Calculated properties

With r²SCAN, we obtain for TlNbF₆ (#225) a B/G of 3.94, a speed of sound (longitudinal) of 2.47 km s⁻¹, a transverse elastic wave velocity vt of 1.08 km s⁻¹, a mean sound speed of 1.22 km s⁻¹, a ΘD of 122 K and a minimum lattice thermal conductivity κ_min of 0.29 W/mK.